First-principles data

Crystal, System, Method, Remark, Result
amorphous Ta2O5 surface with OH at an areal density of 4.7 nm⁻², "Ta atom (in C12H29N3Ta; bonded to 3 N, and to 2 O of the surface) of the adsorbed product of the step O-H* + Ta(NtBu)(NEt2)3 → O-Ta(NtBu)(NEt2)2* + HNEt2, adsorbed at an areal density of 0.79/nm²", r²SCAN ΔSCF on r²SCAN+rVV10 geometries, "its lab check passed, but had no case like this; one small patch, and a learned potential made the glass; the surface is metastable, as it has a lower form; its calibration, in a metal, may not carry over; the product may have lower forms; less sure for a transition metal in a compound", "Ta 4f7/2 BE (vs. E_vac of the adsorbate-free surface, one-point calibration to experiment) 28.35 eV"
clean Ta(110) surface, "surface Ta atom (bonded to H and 10 Ta, and to Si of the adsorbate; 0.1 Å above the adsorbate-free surface's top heavy atom) beside the adsorbed product of the step SiH4 → SiH3* + H*, adsorbed at an areal density of 0.81/nm²", PBEsol ΔSCF on r²SCAN+rVV10 geometries, "its lab check passed, but had no case like this; the product may have lower forms", Ta 4f7/2 core-level binding energy relative to EF (calibrated against one experimental peak) 21.85 eV; ΔBE(Ta 4f7/2) vs. the substrate peak 0.28 eV
adsorbate-free cubic-phase TaN(100) with structural distortion, "surface Ta atom (bonded to H and 5 N; 0.7 Å below the adsorbate-free surface's top heavy atom) beside intact adsorbed SiHMe3, adsorbed at an areal density of 0.65/nm²", PBEsol ΔSCF on r²SCAN+rVV10 geometries, "its lab check passed, but had no case like this; the thin slab distorts; the surface is metastable, as it has a lower form; the slab is probably too thin, so it may be 0.4 eV off; its calibration, in a metal, may not carry over; at best metastable, as a reacted form is lower", Ta 4f7/2 core-level binding energy relative to EF (calibrated against one experimental peak) 23.75 eV